Calculated properties

cubic BN (F-43m) with Ge at 6.25% of the B positions and a dopant density of 5.3 × 10²¹ /cm³, without spin-orbit coupling, periodic arrangement of neutral dopant atoms, undoped bulk r2SCAN cell dimensions
functional: LAK on r²SCAN geometries
remark: not checked against measurements
mean energy of the Ge s level in the conduction band (above the valence band edge): 8.24 eV
bottom of the Ge s level in the conduction band (above the valence band edge): 8.10 eV
top of the Ge s level in the conduction band (above the valence band edge): 8.34 eV
filling of the Ge s level in the conduction band: 0.0 %
share on Ge of the Ge s level in the conduction band: 32 %